Computed values

At the r2SCAN+rVV10 level, atomic H adsorbed on AlN(0001), with three F for every four top Al atoms (1.00/nm² coverage) (remark: the slab has an unscreened polarization field; a bond of the surface opens) shows a length of the shortest adsorbate-to-surface H-N bond of 1.03 angstrom. According to DFT (r2SCAN), heavily tin-doped 3C-SiC (F-43m) with 1.56% carbon-site substitution (7.6×10²⁰ cm⁻³) (periodic dopants in charge state q = 0, undoped lattice parameters from r2SCAN, w/o SOC) (remark: not checked against measurements) has a conduction-band velocity normalised to the undoped value, after correction for supercell folding, at the energy to which one electron per dopant would fill the band of 1, a spectral weight of the unfolded conduction band at the level corresponding to one electron per dopant of 92 %, a Sn contribution to the conduction band at the energy reached by filling it with one electron per dopant of 2.6 % and a projected weight of the undoped conduction band on the atom to be replaced, at the level one electron per dopant would reach of 0.4 %.